Computed values

Mo(PF₃)₄* → Mo(PF₃)₃* + PF₃* on Si-terminated tetragonal MoSi₂(112)
functional: RPBE//rev-vdW-DF2
remark: this method puts whole depositions too far uphill; the surface itself rearranges
reaction energy (each species adsorbed separately): -0.42 eV

the reaction CH2OH* → CH2* + OH* on Al/Ni-terminated NiAl(110)
functional: rev-vdW-DF2
remark: not checked against measurements
reaction energy (each species adsorbed separately): -0.55 eV

bare TiN(100), reaction MoCl5 → MoCl4* + Cl* at a full inhibitor layer of pivalic acid (bound by tBuCOOH → C5H9O2* + ½ H2; 3.9 per nm²), 1.78 nm² cell
functional: rev-vdW-DF2//r²SCAN+rVV10
remark: not checked against measurements; a product has no bond to the surface, and might desorb; the reference layer relaxed to a lower form
reaction energy (from the separated reactants to the adsorbed products): -1.30 eV

W(110), with half a layer of O in threefold hollows (2×1), reaction HfCp(NMe2)3 → Hf(C5H5)(NMe2)2* + NMe2* (HfCp(NMe2)3 = (cyclopentadienyl)tris(dimethylamido)hafnium), 1.13 nm² cell
functional: optB88-vdW//r²SCAN+rVV10
remark: not checked against measurements
reaction energy (from the separated reactants to the adsorbed products): -2.19 eV

otherwise clean Si₀.₅Ge₀.₅(001)-(2×1) strained to the Si lattice constant (−2.0%), reaction SiHCl2* → SiCl2* + H* (decomposition of an adsorbed fragment; the group's H moves to a surface Si atom that is three or more bonds from its site, and its Si atom bonds to a surface Ge atom that is two bonds from its site) at the two atoms of one dimer (Si-SiHCl2 and Si-H), cell cross-section 2.36 nm² parallel to the surface
functional: rev-vdW-DF2//r²SCAN+rVV10
remark: not checked against measurements; one random arrangement of the alloy; the reference surface relaxed to a lower form
reaction energy: -0.29 eV

amorphous SiO2 with 4.1 OH per nm², reaction [C4H10O3P]* + Mo(cht)(CO)3 → [C4H10O3P]Mo(cht)(CO)2* + CO (Mo(cht)(CO)3 = tricarbonyl(cycloheptatriene)molybdenum) at a full inhibitor layer of butylphosphonic acid (bound by BuPO3H2 + OH* → PC4H10O3* + H2O; 3.4 per nm²), 1.45 nm² cell
functional: optB88-vdW//r²SCAN+rVV10
remark: not checked against measurements; one patch of a glass that a learned potential made; the slab has a lower form
reaction energy (from the separated reactants to the adsorbed products): 0.33 eV

non-crystalline InGaZnO₄, reaction In-O + H2O → In-OH + H-O of one molecule with one In-O bond, for one 2.13 Å bond chosen for a low-energy transition state, attacked In bonded to 5 O, leaving O bonded to 1 Ga and 2 In at 94° and 120° to that bond
functional: rev-vdW-DF2 on r²SCAN+rVV10 geometries
remark: the same calculation in r2SCAN+rVV10 missed its lab check on reaction energies; a learned potential made the glass; other bonds change too; the search is unsure in glasses with a metal; the attacked bond doesn't fully break
reaction energy (from the free gas and the empty glass, negative if favourable): 0.23 eV

Cl transfer from adsorbed cyclo[CH(SiCl₂)CHCHCHCH] to the Si-terminated PtSi(011) surface (indexed with b < a < c) to form adsorbed cyclo[CH(SiCl)CHCHCHCH]
functional: r²SCAN+rVV10//rev-vdW-DF2
remark: not checked against measurements
reaction energy (each species adsorbed separately): -0.30 eV

the reaction CH3CH2I* → CH3CHI* + H* on Rh(111)
functional: RPBE//rev-vdW-DF2
remark: not checked against measurements
reaction energy (each species adsorbed separately): 1.75 eV

a-SiOₓ (x = 1.75, Si₄₀O₇₀ model), reaction Si-Si + HF → Si-F + H-Si of one molecule with one Si-Si bond, for a typical Si–Si bond of 2.32 Å, with 3 O and 1 Si neighbors on the attacked atom and 2 O and 2 Si on the leaving atom, whose other bonds make angles of 106°, 106° and 117° with this bond
functional: r²SCAN+rVV10
remark: this method missed its lab check on reaction energies; the glass is a bond-switching model
reaction energy (from the free gas and the empty glass, negative if favourable): -0.75 eV

Langmuir–Hinshelwood step cyclo[C(O)CHCHCHCHCHCHCH](a) + O(a) → cyclo[C(O)CCHCHCHCHCHCH](a) + OH(a) over Cu(111)
functional: optB88-vdW//rev-vdW-DF2
remark: not checked against measurements
reaction energy (each species adsorbed separately): 0.22 eV

a-TiO₂ (4.1 OH/nm²), reaction OH* + BuPO3H2 → O2P(OH)Bu* + H2O (BuPO3H2 = butylphosphonic acid), cell footprint 1.46 nm²
functional: rev-vdW-DF2//r²SCAN+rVV10
remark: not checked against measurements; one patch of a glass that a learned potential made; other bonds change too; the path is probably at a poor site
reaction energy (from the separated reactants to the adsorbed products): -1.53 eV
reaction energy (from the separated reactants to the separated products): -1.26 eV
desorption energy of the gaseous product: 0.27 eV

elementary step Ni(CH₂CHCH)* + * → Ni* + CH₂CHCH* on Ni(111)
functional: RPBE//rev-vdW-DF2
remark: this method puts whole depositions too far uphill
reaction energy (each species adsorbed separately): 0.13 eV

clean AlN(10-10), etch step *AlCl2 + Cl2(g) → *AlCl2-Cl + Cl (on 1 Al and 1 N) (Cl2 splitting its Cl-Cl bond; once the site has reacted with 2 Cl2), simulation cell with a 0.93 nm² cross-section parallel to the surface
functional: RPBE//r²SCAN+rVV10
remark: not checked against measurements; other bonds change too; the product is barely a minimum; the product isn't quite the equation's
reaction energy (from the separated reactants to the product): -2.13 eV

Ru (0001), bare, reaction Ta(NtBu)(NMe2)3 → C10H26N4Ta* + H* (by C-H scission; Ta(NtBu)(NMe2)3 = (tert-butylimido)tris(dimethylamido)tantalum), cell footprint 1.01 nm²
functional: RPBE//r²SCAN+rVV10
remark: not checked against measurements
reaction energy (from the separated reactants to the adsorbed products): 0.38 eV

silicon (100) surface, 2×1 dimer reconstruction, with one hydrogen atom on each dimer atom, reaction Si-H* + Ru(cymene)(chd) → Si-Ru(chd)(cymene·H)* (Ru(cymene)(chd) = (1,3-cyclohexadiene)(p-cymene)ruthenium), cell footprint 1.18 nm²
functional: r²SCAN+rVV10
remark: not checked against measurements; the product is barely a minimum
reaction energy (from the separated reactants to the adsorbed products): 0.32 eV